Computed values

According to DD-r²SCAN, Sn on Hf's site next to a vacancy of O in monoclinic HfO2 [P21/c] (on the O site with 3 Hf neighbours at a mean 2.08 Å, net spin 0 μB at charge +2 and 1 μB at charge +1, in a metastable form at charge +2) (remark: one charge is never the lowest (negative U)) has a ΔQ (+2/+1) of 3.79 amu^½ Å and a largest shift in atomic position between the relaxed +2 and +1 charge states of 0.26 angstrom.